First-principles data

| formula | space group | theory | remark | mixing energy relative to TlOCl and GaOCl in the Pmmn structure [meV atom⁻¹] |
|---|---|---|---|---|
| Ga3TlO4Cl4 | Fmm2 | HSE06+D3(BJ) | doubtful: the cell and its end members may not have kept one structure | 29.95 |